Calculated properties

Formula  System  Method  Remark  ⁷⁵As isotropic hyperfine coupling constant a_iso [MHz]  ⁷⁵As anisotropic HFCC (A∥ − A_iso)/2 [MHz]
ZB GaAs  Ta atom occupying a Ga lattice site (Ta(Ga)), charge +1, spin 1/2, about D2d symmetry, nucleus: As with 4 Ga at 2.45 to 2.46 Å, 4.7 Å from the atom with the most spin, mean of 8 alike  PBEsol on HSE06 geometries  the isotropic part lacks core polarization; in a test radical the isotropic part was over 25% off the all-electron value  1.96  0.76